Simulation summary

HSE06 on r2SCAN geometries run on non-crystalline In–Ga–Zn oxide with [In]:[Ga]:[Zn] = 1:3:6, In atom (neighbours O at 2.06, 2.12, 2.14, 2.21 and 2.28 Å; nearest metal Ga at 3.01 Å; 2.59 Å from the defect) at an O vacancy holding one H (charge 0; as H on metal; the missing O was bonded to 3 In and 1 Zn; nearest metals Zn at 2.3 Å, In at 2.3 Å, In at 2.3 Å, In at 2.6 Å and In at 3.0 Å) (remark: a learned potential made the glass; it may ionize in a larger cell; this form is never the stable one in HSE06) finished: integrated s spin density within the atom's PAW sphere = 0.015 electrons, p contribution to the atom's net spin in its projector augmented-wave (PAW) sphere = 0.004 electrons, d spin density integrated over the atom's PAW sphere = 0.000 electrons
r²SCAN run on non-crystalline In–Ga–Zn oxide with [In]:[Ga]:[Zn] = 1:1:4, Zn atom (neighbours O at 1.95, 1.96 and 1.98 Å; nearest metal Zn at 2.72 Å; 1.78 Å from the defect) with the most spin in its sphere at an O vacancy (charge +1; the missing O was bonded to 4 Zn; nearest metals Zn at 1.8 Å, Zn at 2.1 Å, Zn at 3.1 Å, Zn at 3.2 Å and In at 3.4 Å) (remark: a learned potential made the glass; it may ionize in a larger cell; this form is never the stable one in HSE06) finished: integrated s spin density within the atom's PAW sphere = 0.061 electrons, p contribution to the atom's net spin in its projector augmented-wave (PAW) sphere = 0.051 electrons, d spin density integrated over the atom's PAW sphere = 0.006 electrons
r²SCAN run on non-crystalline In–Ga–Zn oxide with [In]:[Ga]:[Zn] = 2:1:2, In atom (neighbours O at 2.08, 2.13, 2.16, 2.17 and 2.19 Å; nearest metal Ga at 3.07 Å; 2.22 Å from the defect) at an O vacancy with one H 3.3 Å away (charge 0; as H on metal; the missing O was bonded to 1 In, 1 Ga and 1 Zn; the metals nearest to the vacant site are In at 1.7 Å, Zn at 2.1 Å, In at 2.2 Å, Ga at 3.4 Å and In at 3.5 Å) (remark: a learned potential made the glass; this form is never the stable one in HSE06) finished: integrated s spin density within the atom's PAW sphere = 0.011 electrons, p contribution to the atom's net spin in its projector augmented-wave (PAW) sphere = 0.016 electrons, d spin density integrated over the atom's PAW sphere = 0.009 electrons
HSE06 on r2SCAN geometries run on amorphous InGaZnO4 (cooled at 270 K/ps), O atom (neighbours Ga at 1.87 Å (which has 4 O), Ga at 2.02 Å (5 O), In at 2.27 Å (6 O); 5.47 Å from the defect) at an O vacancy holding one H (charge 0; as H on metal; the missing O was bonded to 2 In, 1 Ga and 1 Zn; nearest metals Ga at 1.8 Å, Zn at 2.0 Å, In at 2.3 Å, In at 3.6 Å and In at 3.7 Å) (remark: a learned potential made the glass; this form is never the stable one in HSE06) finished: integrated s spin density within the atom's PAW sphere = 0.009 electrons, p contribution to the atom's net spin in its projector augmented-wave (PAW) sphere = 0.048 electrons
HSE06 on r2SCAN geometries run on amorphous In-Ga-Zn oxide (In:Ga:Zn = 3:1:2), O atom (neighbours Ga at 1.85 Å (which has 3 O), Zn at 1.99 Å (4 O), In at 2.22 Å (6 O); 2.9 Å from the defect) at an O vacancy with one H 3.6 Å away (charge 0; as H on metal; the missing O was bonded to 3 In and 1 Ga; the metals nearest to the vacant site are Zn at 1.7 Å, Ga at 1.8 Å, In at 2.5 Å, Zn at 2.9 Å and Zn at 3.5 Å) (remark: a learned potential made the glass; this form is never the stable one in HSE06) finished: integrated s spin density within the atom's PAW sphere = 0.006 electrons, p contribution to the atom's net spin in its projector augmented-wave (PAW) sphere = 0.052 electrons
HSE06 on r2SCAN geometries run on amorphous InZnO_x (In/Zn = 1/5), Zn atom (neighbours O at 1.91, 1.94, 1.98 and 2.00 Å; nearest metal Zn at 2.87 Å; 5.08 Å from the defect) at an O vacancy with one H 2.0 Å away (charge 0; as H on metal; the missing O was bonded to 4 Zn; the metals nearest to the vacant site are Zn at 1.9 Å, Zn at 1.9 Å, Zn at 2.3 Å, Zn at 2.4 Å and Zn at 3.4 Å) (remark: a learned potential made the glass; it may ionize in a larger cell; this form is never the stable one in HSE06) finished: integrated s spin density within the atom's PAW sphere = 0.005 electrons, p contribution to the atom's net spin in its projector augmented-wave (PAW) sphere = 0.005 electrons, d spin density integrated over the atom's PAW sphere = 0.002 electrons
HSE06 on r2SCAN geometries run on amorphous In-Ga-Zn oxide (In:Ga:Zn = 3:1:1), O atom (neighbours Ga at 1.82 Å (which has 4 O), Ga at 2.04 Å (6 O), In at 2.17 Å (4 O); 4.14 Å from the defect) at an O vacancy holding one H (charge 0; as H on metal; the missing O was bonded to 2 In and 2 Zn; nearest metals Zn at 1.9 Å, In at 2.3 Å, In at 2.3 Å, Zn at 2.5 Å and Zn at 3.1 Å) (remark: a learned potential made the glass; it may ionize in a larger cell; this form is never the stable one in HSE06) finished: integrated s spin density within the atom's PAW sphere = 0.010 electrons, p contribution to the atom's net spin in its projector augmented-wave (PAW) sphere = 0.056 electrons
LAK on r2SCAN geometries run on amorphous InZnO_x (In/Zn = 1/2), O atom (neighbours Zn at 1.90 Å (which has 2 O), Zn at 2.00 Å (4 O), Zn at 2.07 Å (4 O), In at 2.12 Å (5 O); 2.78 Å from the defect) at an O vacancy holding one H (charge 0; as H on metal; the missing O was bonded to 1 In and 3 Zn; nearest metals Zn at 2.0 Å, Zn at 2.3 Å, Zn at 2.3 Å, In at 2.4 Å and Zn at 2.7 Å) (remark: a learned potential made the glass; it may ionize in a larger cell; this form is never the stable one in HSE06) finished: integrated s spin density within the atom's PAW sphere = 0.008 electrons, p contribution to the atom's net spin in its projector augmented-wave (PAW) sphere = 0.077 electrons